| compound | symmetry | system | method | formation energy [eV per atom] | experiment |
|---|---|---|---|---|---|
| cubic AlAcO3 | Pm-3m, no. 221 | - | DFT-r2SCAN | -3.60 | - |
| tetragonal Mg7Ag16TeO32 | I-4, no. 82 | - | DFT-PBEsol | -0.76 | - |
| cubic RuTcHf2 | Fm-3m, no. 225 | spin-paired calculation | DFT-r2SCAN | -0.70 | - |
| tetragonal ZrZnN2 | I41/amd, no. 141 | - | DFT-r2SCAN | -1.05 | - |
| hexagonal Lu5Si3C | P63/mcm, no. 193 | - | DFT-r2SCAN | -0.72 | - |
| Y6Ni2Cu | Immm | - | DFT-PBEsol | -0.23 | - |
| Sc3Se2S2 | C2/m | - | r²SCAN+rVV10 | -2.12 | - |
| beta-cadmium indium selenide | I-4, no. 82 | - | r²SCAN+rVV10 | -0.71 | - |
| CaBiO3 | P21/c | - | DFT-r2SCAN | -2.00 | - |
| Pb18ZrTiO22 | I4 | - | HSE06+D3 | -1.38 | - |
| tetragonal Zn2SiTe4 | I-42m, no. 121 | - | r²SCAN+rVV10 | -0.33 | - |
| orthorhombic Zr3Sb2Se | Immm, no. 71 | - | DFT-r2SCAN | -0.85 | - |
| AlPO4 | I-4 | - | DFT-r2SCAN | -2.85 | AlPO4 (phase not stated): formation enthalpy -2.9949 eV/atom (single crystal, 298 K) |
| cubic SnIrMg | F-43m, no. 216 | - | DFT-r2SCAN | -0.40 | - |
| monoclinic Nb4Rh2PdSe12 | C2/m, no. 12 | - | r²SCAN+rVV10 | -0.86 | - |
| monoclinic BaP3 | C2/m, no. 12 | - | DFT-r2SCAN | -0.82 | - |
| monoclinic SnMg15Te8S8 | C2, no. 5 | - | HSEsol | -1.19 | - |
| monoclinic Sn3Ca2O8 | C2/m, no. 12 | - | DFT-r2SCAN | -2.34 | - |
| trigonal BaTa2O6 (barium metatantalate) | P-31m, no. 162 | - | r²SCAN0 | -3.31 | - |
| cubic Be7Cd24LiSe32 | P-43m, no. 215 | - | r²SCAN+rVV10 | -0.74 | - |
| cubic Hf3As4 | I-43d, no. 220 | - | r²SCAN+rVV10 | -0.93 | - |
| scheelite-type YVO4 | I41/a | - | r²SCANh | -3.29 | - |
| monoclinic ordered GeTe0.75S0.25 | P2/c, no. 13 | - | r²SCAN+rVV10 | -0.05 | - |
| monoclinic SnGa32Ba7O56 | C2, no. 5 | - | DFT-r2SCAN | -2.24 | - |
| orthorhombic zinc germanium dinitride | Pna21, no. 33 | - | DFT-PBEsol | -0.30 | - |
| La7Ta8SbO8N16 | P1 | - | DFT-HSE06 | -1.90 | - |
| Mg2VO4Cl | Pbcm | - | DFT-r2SCAN | -2.67 | - |
| triclinic RuAl24B7N32 | P1, no. 1 | - | DFT-r2SCAN | -1.29 | - |
| monoclinic FeAg24P23S24 | Cm, no. 8 | - | DFT-r2SCAN | -0.15 | - |
| FeIn17Mo3O36 | P1 | - | DFT-r2SCAN | -1.86 | - |
| triclinic ZnCu2SiSeS3 | P1, no. 1 | - | r²SCAN+rVV10 | -0.63 | - |
| monoclinic AuBaO2 | C2/m, no. 12 | - | DFT-r2SCAN | -1.63 | - |